Calculated properties

At the r2SCAN + SOC level, electrons in Bi4GeSe7 [P-3m1] (remark: The undoped crystal's own electrons and holes change the coefficient by 10 μV/K or more up to 10¹⁸ per cm³ at 300 K, up to 10¹⁹ at 600 K and up to 10¹⁹ at 900 K, and the second set's often at heavier doping and lower temperature too. Those values hang on the gap, and on giving electrons and holes the same relaxation time. r2SCAN usually makes a gap too narrow. HSE06 gives these bands a gap of 0.23 eV) shows a maximum power factor divided by relaxation time at 900 K of 13 ×10¹⁰ W/(m K² s). According to r2SCAN with HSE06 band edges, a calcium-on-barium antisite in Ba2CaTeO6 [Fm-3m] (defect formation energy minimized over growth conditions) has a formation energy in the +1 charge state with the Fermi level at the valence band maximum of 0.31 eV and a formation energy in the 0 charge state with the Fermi level at the valence band maximum of 0.96 eV. According to revTPSS, zinc-blende aluminum antimonide has an aggregate shear modulus of 29.6 GPa, a Young's modulus (isotropic average) of 75.0 GPa, a ν_iso of 0.267, a single-crystal elastic constant C11 of 80.9 GPa, a single-crystal elastic constant C12 of 40.0 GPa and a single-crystal elastic constant C13 of 40.0 GPa. In the lab, it shows a shear modulus of 31.1 GPa (zincblende, isotropic polycrystal average), a Young's modulus of 79.4 GPa (zincblende, isotropic polycrystal average), a Poisson's ratio of 0.26 (polycrystal, 298 K), a C11 of 89.39 GPa (sphalerite, 300 K, ultrasonic wave propagation) and a C12 of 44.27 GPa (single crystal, 300 K). According to r2SCAN+rVV10 with HSE06 band edges, Pbcn BiVO4(010) on I-43d Bi4Si3O12(100) (remark: this method missed its lab check) has a VBO (BiVO4 − Bi4Si3O12) of -0.03 eV and a CBO (BiVO4 − Bi4Si3O12) of -1.34 eV. At the r2SCAN with HSE06 band edges level, a tungsten-on-thulium antisite in TmAcWO6 [P312] (remark: further charges may be stable; 4f levels left out) shows a transition level ε(+2/+1) measured from the VBM of 3.37 eV, a transition level ε(+2/+1) measured down from the CBM of 1.30 eV, a transition level ε(+1/0) measured from the VBM of 3.82 eV, a transition level ε(+1/0) measured down from the CBM of 0.86 eV, a transition level ε(0/−1) measured from the VBM of 4.23 eV and a transition level ε(0/−1) measured down from the CBM of 0.45 eV. At the r2SCAN+U+rVV10 level, MnAsF2 [P21/m] shows an average atomic basin volume of manganese from Bader analysis of 10.7 Å³, an average atomic basin volume of arsenic from Bader analysis of 31.6 Å³ and an average atomic basin volume of fluorine from Bader analysis of 15.0 Å³. At the r2SCAN + SOC level, FeCo4Ni4 [I4/mmm] shows a MCA constant of 1.01 MJ/m³, a magnetic anisotropy energy (MAE) of 0.068 meV per magnetic atom, an anisotropy field of 1.6 T, a hardness parameter κ of 0.73 and a BH_max limit of 472 kJ/m³. At the r2SCAN level, BaAuZn [P63/mmc] shows a zz component of the Au electric-field-gradient tensor in its principal axis system of 26.2 ×10²¹ V/m² and an electric field gradient asymmetry η at the gold nucleus of 0.00. At the r2SCAN level, BiMnS2Cl [Pnma] shows a root-mean-square displacement of Bi along one axis at 0 K of 0.037 Å, a root-mean-square displacement of Mn along one axis at 0 K of 0.053 Å, a root-mean-square displacement of S along one axis at 0 K of 0.052 Å and a root-mean-square displacement of Cl along one axis at 0 K of 0.061 Å. According to r2SCAN, Ti4Mn3Fe [P4/mmm] has a compression modulus of 99 GPa. At the r2SCAN + SOC level, RhPd14Ag [Amm2] shows an orbital moment μ_L of Rh for b-axis magnetisation of 0.120 μB and a Rh orbital moment for magnetization along the c axis of 0.139 μB. According to r2SCAN with hybrid band edges, Sc0.7La0.3O1.5 in contact with 4H-SiC (remark: a learned potential made the glass; this method failed a lab check: barrier for electrons) has a conduction band offset (Sc0.7La0.3O1.5 minus 4H-SiC) of 0.402 eV.